1. pristine (010) facet of Pnma NiSi (smallest lattice constant b), Si atom (bonded to 4 O) of intact adsorbed Si(OEt)4, θ = 0.44 nm⁻²: r2SCAN ΔSCF on r2SCAN+rVV10 geometries (remark: its lab check passed, but had no case like this; the thin slab distorts; the surface is metastable, as it has a lower form) core-level Si 2p3/2 binding energy (from the Fermi level, calibrated to one measured line) 103.90 eV, core-level Si 2p3/2 binding-energy shift (relative to the substrate's own line) 4.34 eV, initial-state part of the Si 2p3/2 shift (relative to the substrate's own line) 2.30 eV, final-state (screening) part of the Si 2p3/2 shift (relative to the substrate's own line) 2.04 eV
2. am-HfO2 with a surface F concentration of 6.7 at./nm², Si atom (bonded to 4 F, and to O of the surface) of intact adsorbed SiF4, θ = 0.84 nm⁻²: PBEsol ΔSCF on r2SCAN+rVV10 geometries (remark: its lab check passed, but had no case like this; one small patch, and a learned potential made the glass; the surface is metastable, as it has a lower form; a bond of the surface opens) core-level Si 2p3/2 binding energy (from the vacuum level of the adsorbate-free surface, calibrated to one measured line) 109.15 eV
3. bare Si0.5Ge0.5(100), with buckled dimers (p(2×2)), surface Si atom (bonded to 2 Ge, and to O and Ru of the adsorbate; 0.1 Å below the adsorbate-free surface's top heavy atom) beside reacted RuO4 (split into ORu (on Ge and Si), 2 × O (on Ge and Si) and O (on Si)), coverage 0.82 per nm²: r2SCAN ΔSCF on r2SCAN+rVV10 geometries (remark: its lab check passed, but had no case like this; one random arrangement of the alloy; other products may be lower) core-level Si 2p3/2 binding energy (from the vacuum level of the adsorbate-free surface, calibrated to one measured line) 105.24 eV, core-level Si 2p3/2 binding-energy shift (relative to the substrate's own line) 1.03 eV, initial-state part of the Si 2p3/2 shift (relative to the substrate's own line) 0.87 eV, final-state (screening) part of the Si 2p3/2 shift (relative to the substrate's own line) 0.16 eV
4. pristine β-Si3N4(0001), surface Si atom (bonded to 3 N, and to C of the adsorbate; 0.2 Å below the adsorbate-free surface's top heavy atom) beside reacted SiMe2(NMe2)2 (split into C6H17N2Si (on N and Si) and H (on N)), θ = 0.67 nm⁻²: PBEsol ΔSCF on r2SCAN+rVV10 geometries (remark: its lab check passed, but had no case like this; the surface is metastable, as it has a lower form; other products may be lower) core-level Si 2p3/2 binding energy (from the vacuum level of the adsorbate-free surface, calibrated to one measured line) 106.12 eV, core-level Si 2p3/2 binding-energy shift (relative to the substrate's own line) -0.60 eV
5. SiO2 (amorphous, dried, strained and exposed Si, free OH: 1.4/nm²), surface Si atom (bonded to 4 O, and to C of the adsorbate; 1.4 Å below the adsorbate-free surface's top heavy atom) beside intact adsorbed HfCp2Me2, θ = 0.69 nm⁻²: r2SCAN ΔSCF on r2SCAN+rVV10 geometries (remark: its lab check passed, but had no case like this; one small patch, and a learned potential made the glass; the surface is metastable, as it has a lower form; partly dissociated, with a bond stretched by over 18%; at best metastable, as a reacted form is lower) core-level Si 2p3/2 binding energy (from the vacuum level of the adsorbate-free surface, calibrated to one measured line) 108.53 eV, core-level Si 2p3/2 binding-energy shift (relative to the substrate's own line) -0.28 eV, initial-state part of the Si 2p3/2 shift (relative to the substrate's own line) 0.25 eV, final-state (screening) part of the Si 2p3/2 shift (relative to the substrate's own line) -0.53 eV
6. Si(100)-(2×1), with one F on each dimer atom, surface Si atom (bonded to 3 Si, and to N of the adsorbate; 1.4 Å below the adsorbate-free surface's top heavy atom; one of 2 alike) beside reacted Zr(NMe2)4 (split into C4H12F2N2Zr (with F2 from the slab, with no bond to the surface) and 2 × C2H6N (on Si)), coverage 0.85 per nm²: HSE06 ΔSCF on r2SCAN+rVV10 geometries (remark: its lab check passed, but had no case like this; other products may be lower) core-level Si 2p3/2 binding energy (from the vacuum level of the adsorbate-free surface, calibrated to one measured line) 106.29 eV, core-level Si 2p3/2 binding-energy shift (relative to the substrate's own line) 0.57 eV
7. bare C54-TiSi2(001), surface Si atom (bonded to 4 Ti and 2 Si, and to S of the adsorbate; level with the adsorbate-free surface's top heavy atom) beside intact adsorbed COS, coverage 0.64 per nm²: RPBE ΔSCF on r2SCAN+rVV10 geometries (remark: its lab check passed, but had no case like this; the thin slab distorts; the surface is metastable, as it has a lower form; partly dissociated, with a bond stretched by over 18%) core-level Si 2p3/2 binding energy (from the Fermi level, calibrated to one measured line) 99.85 eV, core-level Si 2p3/2 binding-energy shift (relative to the substrate's own line) 0.77 eV
8. bare 4H-SiC(11-20), surface Si atom (bonded to 3 C, and to F of the adsorbate; level with the adsorbate-free surface's top heavy atom) beside reacted HF (split into F (on Si) and H (on C)), coverage 0.93 per nm²: r2SCAN ΔSCF on r2SCAN+rVV10 geometries (remark: other products may be lower) core-level Si 2p3/2 binding energy (from the vacuum level of the adsorbate-free surface, calibrated to one measured line) 105.97 eV, core-level Si 2p3/2 binding-energy shift (relative to the substrate's own line) 0.44 eV, initial-state part of the Si 2p3/2 shift (relative to the substrate's own line) -0.07 eV, final-state (screening) part of the Si 2p3/2 shift (relative to the substrate's own line) 0.51 eV
9. bare CoSi2(111), ending in a Si-Co-Si trilayer, surface Si atom (bonded to 3 Co and 3 Si, and to Ti of the adsorbate; level with the adsorbate-free surface's top heavy atom) beside intact adsorbed TiBr4, coverage 0.91 per nm²: PBEsol ΔSCF on r2SCAN+rVV10 geometries (remark: its lab check passed, but had no case like this; partly dissociated, with a bond stretched by over 18%; at best metastable, as a reacted form is lower) core-level Si 2p3/2 binding energy (from the Fermi level, calibrated to one measured line) 99.12 eV, core-level Si 2p3/2 binding-energy shift (relative to the substrate's own line) -0.46 eV